rigid-ion Morse (force field) predicts that MgZnO2 (Pmn21) (+1% biaxial strain in the (001) plane) has a strain energy per atom of 0.456 meV per atom and an average in-plane stress (tensile positive) of 0.575 GPa.